1. Ca3AlAsO3 (space group P63/mmc): DFT-PBEsol (remark: without LO-TO splitting) highest zone-center phonon frequency 960 cm⁻¹
2. TiCr2 (space group Fd-3m), -1.5% biaxial strain in the (001) plane: HSEsol (remark: without LO-TO splitting) highest zone-center phonon frequency 435 cm⁻¹
3. CaAgAs (space group I4/mmm): DFT-PBEsol (remark: without LO-TO splitting) highest zone-center phonon frequency 198 cm⁻¹
4. Y2B (space group R-3m): DFT-HSE06 (remark: without LO-TO splitting) highest zone-center phonon frequency 450 cm⁻¹
5. Mn2InGe (space group P4/mmm): PET-OMat-S (machine-learned potential) (remark: without LO-TO splitting) highest zone-center phonon frequency 220 cm⁻¹
6. PdAlTe4 (space group C2/m): DFT-PBEsol (remark: without LO-TO splitting) highest zone-center phonon frequency 278 cm⁻¹
7. TiWSe2Te2 (space group P3m1): r2SCAN+rVV10 (remark: without LO-TO splitting) highest zone-center phonon frequency 327 cm⁻¹
8. Hg2ZnSSe2 (space group P3m1): PET-MAD-S 1.6 (machine-learned potential) (remark: without LO-TO splitting) highest zone-center phonon frequency 311 cm⁻¹